First-principles data

When N_O+H near the a-SiO$_2$/a-InGaZnO$_4$ interface (model 2) (1.8 Å into the amorphous SiO2 from interface 1) is calculated with r2SCAN (remark: one site in one model; one charge is only metastable; the passivant doesn't stay bonded at the defect; the same calculation in HSE06 missed its lab check), the (+3/+2) charge transition level above the a-InGaZnO$_4$ VBM is -0.22 eV, the (+2/0) charge transition level above the a-InGaZnO$_4$ VBM is -0.13 eV and the (+1/0) charge transition level above the a-InGaZnO$_4$ VBM is -0.32 eV.
When an O vacancy with added NH near the interface of amorphous Al2O3 on amorphous InGaZnO4 (6.4 Å into the amorphous InGaZnO4 from interface 1) is calculated with TASK (remark: one site in one model; a metastable level in HSE06; the glass itself may hold the carrier; the passivant doesn't stay bonded at the defect; includes a wider rearrangement of the stack; the same calculation in HSE06 missed its lab check), the (+4/+3) charge transition level above the a-InGaZnO$_4$ VBM is 1.81 eV and the (+3/+2) charge transition level above the a-InGaZnO$_4$ VBM is 0.78 eV.